## CHOH adsorbed on Ru(0001) precovered with 11.8 F per nm², 1.02 nm² cell
RPBE//rev-vdW-DF2 results
remark: the same calculation in rev-vdW-DF2 missed its lab check on clean surfaces; an adsorbed state may be short-lived
E_ads − E_ads(clean surface), positive if weaker: 0.37 eV

## CH3OH adsorbed on Mo(110) with a precoverage of 2.9 (CH3)3CN nm⁻², simulation cell of 1.75 nm² in the surface plane
optB88-vdW//rev-vdW-DF2 results
remark: the same calculation in rev-vdW-DF2 missed its lab check on clean surfaces; the clean surface's cell may differ in width
E_ads − E_ads(clean surface), positive if weaker: 0.32 eV